DFT results

| Crystal | Case | Method | Remark | Result |
|---|---|---|---|---|
| a-In–Ga–Zn–O with cation ratio In:Ga:Zn = 10:1:1 | In atom (bonded to 6 O at 2.13 to 2.42 Å), pristine, quenched model 6 | r2SCAN meta-GGA | such values missed their lab check, which had only other elements; a learned potential made the glass | quadrupole coupling C_Q of ¹¹⁵In -178 MHz; field-gradient asymmetry η 0.80 |
| amorphous In-Zn oxide (In:Zn = 5:1) | In atom (bonded to 6 O at 2.03 to 2.35 Å), defect-free, quenched sample 6 | r2SCAN meta-GGA | such values missed their lab check, which had only other elements; a learned potential made the glass | quadrupole coupling C_Q of ¹¹⁵In -248 MHz; field-gradient asymmetry η 0.36 |
| amorphous In-Ga oxide (In:Ga = 3:1) | In atom (with a share of the trapped electrons; neighbours O at 2.14, 2.19, 2.22 and 2.32 Å; nearest metal In at 2.96 Å; 2.68 Å from the defect) at interstitial H (charge -1; as a hydroxyl; nearest metals Ga at 2.4 Å, In at 2.6 Å, In at 2.7 Å, In at 2.8 Å and In at 2.9 Å) | HSE06 on r²SCAN geometries | such values missed their lab check, which had only other elements; a learned potential made the glass; metals trap two of the electrons, and in HSE06 such forms are almost never as stable as charge +1; includes a lasting rearrangement of the glass; the sign means little, as η is near 1 | quadrupole coupling C_Q of ¹¹⁵In 282 MHz; field-gradient asymmetry η 0.86 |
| amorphous InGaO_x (In/Ga = 1/1) | In atom (with a share of the trapped electrons; neighbours O at 2.05, 2.18, 2.19, 2.24 and 2.26 Å; nearest metal Ga at 2.80 Å; 2.08 Å from the defect) at an O vacancy (charge 0; the missing O was bonded to 3 In and 1 Ga; nearest metals Ga at 1.6 Å, In at 2.1 Å, In at 2.6 Å, In at 2.6 Å and Ga at 3.6 Å) | r2SCAN meta-GGA | such values missed their lab check, which had only other elements; a learned potential made the glass | quadrupole coupling C_Q of ¹¹⁵In 114 MHz; field-gradient asymmetry η 0.46 |
| amorphous In-Zn oxide (In:Zn = 2:1) | In atom (bonded to 5 O and 1 H; to 6 O without the defect; 1.91 Å from the defect) at an O vacancy holding one H (charge -1; as H on metal; the missing O was bonded to 3 In; nearest metals In at 1.8 Å, In at 2.0 Å, In at 3.0 Å, In at 3.5 Å and Zn at 3.5 Å) | r2SCAN meta-GGA | such values missed their lab check, which had only other elements; a learned potential made the glass; it may ionize in a larger cell; metals trap two of the electrons, and in HSE06 such forms are almost never as stable as charge +1; includes a lasting rearrangement of the glass | quadrupole coupling C_Q of ¹¹⁵In -144 MHz; field-gradient asymmetry η 0.69 |
| a-In–Ga–Zn–O with cation ratio In:Ga:Zn = 2:1:2 | In atom (neighbours O at 2.18, 2.18, 2.19 and 2.22 Å; H at 1.89 and 2.10 Å; nearest metal Zn at 3.00 Å; 1.89 Å from the defect) at an O vacancy holding two H (charge 0; as two H on metals; the missing O was bonded to 3 In and 1 Zn; nearest metals In at 2.0 Å, Zn at 2.1 Å, In at 2.2 Å, In at 2.3 Å and Zn at 3.6 Å) | r2SCAN meta-GGA | such values missed their lab check, which had only other elements; a learned potential made the glass | quadrupole coupling C_Q of ¹¹⁵In -171 MHz; field-gradient asymmetry η 0.82 |
| a-In–Ga–Zn–O with cation ratio In:Ga:Zn = 3:2:1 | In atom (bonded to 6 O; 3.25 Å from the defect) at interstitial H (charge -1; as a hydroxyl; nearest metals Ga at 2.3 Å, Ga at 2.5 Å, In at 2.6 Å, In at 3.1 Å and In at 3.2 Å) | LAK on r²SCAN geometries | such values missed their lab check, which had only other elements; a learned potential made the glass; metals trap two of the electrons, and in HSE06 such forms are almost never as stable as charge +1; includes a lasting rearrangement of the glass | quadrupole coupling C_Q of ¹¹⁵In 248 MHz |
| amorphous InGaO_x (In/Ga = 2/1) | In atom (bonded to 6 O; 2.32 Å from the defect) at interstitial H (charge +1; as a hydroxyl; nearest metals In at 2.3 Å, In at 2.6 Å, In at 2.7 Å, In at 2.7 Å and Ga at 3.0 Å) | HSE06 on r²SCAN geometries | such values missed their lab check, which had only other elements; a learned potential made the glass | quadrupole coupling C_Q of ¹¹⁵In -265 MHz |